DFT results

Q: What does r2SCAN+rVV10 give for a bilayer of GaSe-type Ga2SSe (Se-Ga-Ga-S from the bottom) on ZrS2 sliding from AbC AbbA to AbC BccB stacking (sites lettered from the bottom, anions in capitals, strained to a common lattice) (remark: not checked against measurements; the shear stress is rough)?
A: The peak interlayer shear stress (out of AbC AbbA stacking) is 360 MPa.

Q: What does DFT-LDA give for ZrSSe on PtSe2 with the S plane at the interface (S-Zr-Se upward), sliding from AbC AbC to AbC BcA stacking (sites lettered from the bottom, anions in capitals, strained to a common lattice) (remark: not checked against measurements)?
A: The peak interlayer shear stress out of AbC AbC stacking is 712 MPa.